DFT results

crystal; space group; system; functional; remark; result
HfTiGe2O8; Imm2, orthorhombic; -0.75% biaxial strain in the (001) plane; PBEsol; -; "strain energy 1.500 meV atom⁻¹; average in-plane normal stress (+ tensile, − compressive) -2.764 GPa"
Nb3TeI7; P3m1, trigonal; -1.6% uniaxial strain along [11-20]; r2SCAN+D3(BJ); doubtful; hole effective mass (harmonic mean over directions) 1.924 m₀
Ta5CoRu5Pt; Imm2, orthorhombic; -; r2SCAN; -; "density 15.13 g/cm³; mean nearest-neighbour (NN) spacing 2.622 angstrom; cell length a 4.275 angstrom; lattice parameter b 12.78 angstrom; c-axis length 6.685 angstrom; d_avg (Ta site to first-shell neighbours) 2.750 angstrom"
Cd2HfTiO6; R3, rhombohedral; -1.5% uniaxial strain along [0001]; HSE06; doubtful; hole effective mass (harmonic mean over directions) 1.395 m₀
Sc2O; I41/amd; -; r2SCAN; -; calculated VBM–CBM gap 0.00 eV
La4CuO7; C2/m, monoclinic; -0.8% uniaxial strain along [100]; PBEsol+DMFT; -; "largest persistent d-electron local moment in the paramagnet 0.098 μ_B; max. instantaneous d moment 0.744 μ_B; quasiparticle mass enhancement 1.411"
Cs2LiYI6; Fm-3m; +1% uniaxial strain along [110]; MS-PBEl; -; "strain energy 0.283 meV atom⁻¹; σ (uniaxial, tension positive) 0.135 GPa"
CaEuFe4Si4; Cmmm, orthorhombic; -; HSE06; doubtful; volume 17.2 Å^3/atom